Q: What does OFR2 give for O substituting for N (site 1 of 2) in Ta3CN2 (P-6m2) (1 in 16)?
A: The density of states within about 0.4 eV of the Fermi energy is 0.341 states/eV per atom.

Q: What does hybrid DFT (HSE06) give for W2PtPd3 (Pmm2)?
A: The calculated electronic band gap is 0.0 eV.

Task: estimate the PET-MAD-S 1.6 (machine-learned potential) result for ordered Ga$_{0.2}$Al$_{0.8}$Sb (I$\bar{4}$m2, No. 119).
Answer: c$_{44}$ 35.05 GPa, Poisson's ratio (Voigt–Reuss–Hill average) 0.276, empirically predicted hardness H$_{V}$ 4.010 GPa, longitudinal wave velocity of the polycrystalline aggregate 4.401 km/s, isotropic aggregate V$_{S}$ 2.446 km/s and θ$_{D}$^el 262.7 K

Q: What does DFT (r2SCAN) give for CaCu$_{2}$O$_{2}$ (I4$_{1}$/amd, No. 141)?
A: The a is 5.241 Å and the c-axis lattice parameter is 9.547 Å.